Crystal & Space group & System & Functional & Remark & Result \\
\hline
clean (110) surface of molybdenum & - & MoO2Cl2 adsorbed on a full inhibitor layer of acetylacetone (enol) (bound by Hacac → C5H7O2* + ½ H2; 3.3 per nm²), less one molecule per cell,, slab cell with a surface area of 1.54 nm² & transition-state theory on rev-vdW-DF2//r2SCAN+rVV10 & not checked against measurements; its electronic state is in doubt; with estimated vibrations & activation energy for molecular desorption from the Arrhenius equation at 400 °C 2.69 eV; log10 of the molecular desorption rate constant in s⁻¹ at 250 °C -7.8; log10 of the molecular desorption rate constant in s⁻¹ at 400 °C -2.0; log10 of the molecular desorption rate constant in s⁻¹ at 550 °C 1.7 \\
hydroxylated monoclinic ZrO2(-111), with 4.5 bridging OH per nm² & - & reaction O-H* + Ru(tmm)(CO)3 → O-Ru(CO)3(tmm·H)* (Ru(tmm)(CO)3 = tricarbonyl(trimethylenemethane)ruthenium), 1.33 nm² cell & rev-vdW-DF2//r2SCAN+rVV10 & r2SCAN+rVV10 missed its lab check on barriers; a lower path may exist & activation barrier from the adsorbed state 0.97 eV; transition-state energy relative to the separated reactants 0.39 eV \\
Ru & P6$_3$/mmc & free-standing 1.07 nm thick (0001) film, 5 ML thick & PBEsol on rescaled r2SCAN geometries & this method missed its lab check on elements' work functions & Φ 5.07 eV \\
amorphous In-Zn oxide (In:Zn = 5:1) & - & O atom (bonded to 4 In; 3.04 Å from the defect) at interstitial H (charge -1; as a hydroxyl; nearest metals In at 2.7 Å, In at 2.8 Å, In at 2.8 Å, In at 2.8 Å and In at 2.9 Å) & r2SCAN meta-GGA & not checked against measurements; a learned potential made the glass; metals trap two of the electrons, and in HSE06 such forms are almost never as stable as charge +1; includes a lasting rearrangement of the glass; without the cell's charged background, about 0.2 eV higher per unit of positive charge; with the core hole its sign may differ & initial-state oxygen 1s core-electron binding energy minus its mean value in the film without defects 0.22 eV; initial-state contribution to the O 1s binding energy shift, referenced to the same atom with no defect present -0.15 eV \\
gas-phase ligand exchange Ni(CH2CHCH2)Cp + AlCl3 → Ni(CH2CHCH2)Cl + AlCpCl2 & - & - & transition-state theory with Eckart tunneling on r2SCAN-D4//ωB97X-D3(BJ) & not checked against measurements; in ωB97M-V at 300 °C it's limited by the products' separation, so only an upper bound; overstated, as the saddle lies below the reactants & log10 of the high-pressure-limit rate constant (cm³ molecule⁻¹ s⁻¹) at 100 °C -22.9; log10 of the high-pressure-limit rate constant (cm³ molecule⁻¹ s⁻¹) at 200 °C -19.7; log10 of the high-pressure-limit rate constant (cm³ molecule⁻¹ s⁻¹) at 300 °C -17.6; log10 of the high-pressure-limit rate constant (cm³ molecule⁻¹ s⁻¹) at 400 °C -16.1 \\
(10$\bar{1}$4) facet of MgCl$_2$ & - & reaction Mg* + 2 Cl* + 2 PEt3(g) → Mg vacancy + MgCl2(PEt3)2(g) at a top Mg atom (originally bonded to 5 Cl), A = 1.56 nm² per surface cell & ωB97M-V//r2SCAN+rVV10 & not checked against measurements & ΔE$_{rxn}$ per atom removed (overall reaction) 1.12 eV \\
hexagonal BN & - & C incorporated on the N sublattice, at the measured lattice, charge -1, atom: N with 3 B at 1.42 to 1.47 Å, 2.5 Å from the defect & HSE06 ΔSCF on r2SCAN geometries & such values missed their lab check & binding-energy shift of the N 1s photoemission peak from its position in the defect-free material -1.34 eV \\
an isolated pair of neutral F and Ar atoms & - & lowest electronic state found, spin-unrestricted & scalar-relativistic PBE0 & unlike r2SCAN's & net number of unpaired spins at a separation of 0.1 Å 3 \\
single Ru adatom on θ-TaN(0001), with a full layer of NH in the places of the next N & - & - & rev-vdW-DF2 & the same calculation in r2SCAN+rVV10 missed its lab check on metal adatoms; the adatom is metastable, as it's lower once it enters or rearranges the surface; it has partly or wholly broken a bond of the surface; an idealized termination & ΔE$_{ads}$ from the free atom (negative = exothermic) -3.618 eV \\
the gas-phase reaction HfCl4 + HOSiH2OSiH2OH → Hf(OSiH2OSiH2OH)Cl3 + HCl & - & path: direct proton transfer from the second OH; second reactant: a molecular model of a pair of neighbouring silanols; surface modeled: silica & ωB97X-D3(BJ) & - & singlet TS entropy relative to isolated reactants (T = 298 K, p = 1 bar) -203.1 J/(mol K); ΔZPVE from the separated reactants to the singlet TS -5.5 kJ mol⁻¹ \\
H$_3$PO$_4$ attack on cluster-modeled low-k organosilicate (Si(CH$_3$)(OH)$_2$-OH) in water with Si-O bond rupture & - & microsolvated by 3 extra waters, 1 mol/L etchant, associative route & r2SCAN-D4/SMD//B3LYP-D4 & this method missed its lab check & complexation free energy at 25 °C (reactant complex minus separated reactants) 5.3 kJ mol⁻¹; relative Gibbs energy of TS1 (Si-O bond forming and H transfer, 25 °C, separated reactants taken as zero) 65.5 kJ mol⁻¹; G$_{rel}$ of the 1st intermediate (adduct, T = 25 °C, referenced to separated reactants) 49.1 kJ mol⁻¹; relative Gibbs energy of the adduct INT2 (25 °C, separated reactants as zero) 57.8 kJ mol⁻¹; ΔG$_{PC}$ relative to isolated reactants (T = 25 °C) -1.3 kJ mol⁻¹ \\
Al-doped rutile TiO$_2$ with 2 Al replacing Ti and 1 O vacancy per 8 formula units & - & film orientation: (110), biaxial strain: +1%, space group: Cm, configuration: lowest in energy found, axes: ideal rutile cell with a ≤ b & DFT-LDA & not checked against measurements & unit cell parameter a 4.513 angstrom; b lattice parameter 4.513 angstrom; unit cell parameter c 2.957 angstrom; V/Z 30.10 Å3; largest cell-angle deviation Δθ$_{max}$ from 90° 0.8 ° \\
a-InZnO (In:Zn = 1:3) & - & O atom (bonded to 2 In and 2 Zn; 3.63 Å from the defect) at an O vacancy holding two H (charge 0; as two H on metals; the missing O was bonded to 2 In and 2 Zn; nearest metals Zn at 1.9 Å, Zn at 2.3 Å, In at 2.4 Å, In at 2.6 Å and Zn at 2.7 Å) & r2SCAN meta-GGA & such values missed their lab check; a learned potential made the glass; includes a lasting rearrangement of the glass & NQCC C_Q for ¹⁷O -1.35 MHz; quadrupole asymmetry parameter η 0.66 \\
SF$_4$ on Ir(111) precovered with 0.25 ML O in fcc sites, (2×2) cell & - & adsorbed as the whole molecule, 0.98 per square nanometre & rev-vdW-DF2 & at best metastable, as a reacted form is lower in r2SCAN+rVV10 & closest bonding distance of adsorbate S to surface Ir 2.29 angstrom \\
TiN & Fm$\bar{3}$m & free-standing 0.64 nm thick (100) film, 3 ML, T = 300 K, I ∥ [001] & RPBE on rescaled r2SCAN geometries & not checked against measurements & ballistic conductance per unit width 8.73 G₀/nm; Sharvin conductance per unit cross section G$_{Sh}$/A 1.05 ×10¹⁵ S/m²; ballistic conductance per unit area normalised by its bulk value 0.960; conductivity ratio σ/σ$_{bulk}$ assuming equal, constant relaxation times 0.923 \\
t-HfO$_2$:Ca (P42/nmc) with 3.12% Ca on the cation sublattice and 1.56% charge-compensating V_O on the O sublattice & - & +3% biaxial strain relative to the polar phase's (111) plane, lowest-energy orientation for this phase, one Hf$_{31}$CaO$_{63}$ SQS cell & r2SCAN+rVV10 & this method missed its lab check; the tetragonal cell is distorted, and is tetragonal only on average & ⟨ε^S⟩, static relative permittivity 25.1; static κ normal to the film at fixed strain, fourfold axis about 55° off the film normal 22.1; minimum principal static dielectric constant (clamped, constant strain) 20.7; intermediate principal static dielectric constant at constant strain 24.7; largest principal static dielectric constant at fixed strain 29.8 \\